ZrPd5Pt6 (Immm) by r2SCAN => reflectivity at 450 nm 63 %, reflectivity at 550 nm 65 %, reflectivity at 633 nm 66 %, reflectivity at 650 nm 67 %
LaNiPdAs2 (No. 129) by r2SCAN => reflectivity at 450 nm 42 %, reflectivity at 550 nm 42 %, reflectivity at 633 nm 45 %, reflectivity at 650 nm 46 %
ScNb3In2C2 (No. 156) by r2SCAN => reflectivity at 450 nm 49 %, reflectivity at 550 nm 52 %, reflectivity at 633 nm 52 %, reflectivity at 650 nm 52 %
InTiS2 (C2/m) by r2SCAN => reflectivity at 450 nm 39 %, reflectivity at 550 nm 44 %, reflectivity at 633 nm 44 %, reflectivity at 650 nm 44 %
Zr6PdAs2 (No. 189) by r2SCAN => reflectivity at 450 nm 51 %, reflectivity at 550 nm 56 %, reflectivity at 633 nm 55 %, reflectivity at 650 nm 56 %
TaNbAuZn (No. 35) by r2SCAN => reflectivity at 450 nm 51 %, reflectivity at 550 nm 57 %, reflectivity at 633 nm 61 %, reflectivity at 650 nm 61 %
Mg8PdAg2 (No. 12) by r2SCAN => reflectivity at 450 nm 77 %, reflectivity at 550 nm 78 %, reflectivity at 633 nm 76 %, reflectivity at 650 nm 74 %
ZrTiSbP (P-3m1) by r2SCAN => reflectivity at 450 nm 48 %, reflectivity at 550 nm 46 %, reflectivity at 633 nm 48 %, reflectivity at 650 nm 47 %